* dissociative electron attachment to gas-phase CH₂ClBr yielding CH₂Cl⁻ + Br: CCSD(T)//ωB97X-D3(BJ) (remark: not checked against measurements) reaction threshold energy from thermochemistry at 0 K 2.03 eV
* gas-phase dissociative electron attachment e⁻ + SiBr(OMe)2 → SiBr(OMe)⁻ + OCH3: PBE0-D3(BJ)//ωB97X-D3(BJ) (remark: not checked against measurements) reaction threshold energy from thermochemistry at 0 K 2.13 eV
* gas-phase ion-pair formation e⁻ + Ni(CO)3(PMe3) → Ni(CO)3⁻ + PMe3⁺ + e⁻: B2GP-PLYP-D3(BJ)//ωB97X-D3(BJ) (remark: not checked against measurements; the double hybrid and the other functionals disagree; spin-contaminated) reaction threshold energy from thermochemistry at 0 K 8.83 eV
* dissociative electron attachment to gas-phase GeF(NH₂) forming NH₂⁻ and GeF: CCSD(T)//ωB97X-D3(BJ) (remark: not checked against measurements) reaction threshold energy from thermochemistry at 0 K 3.18 eV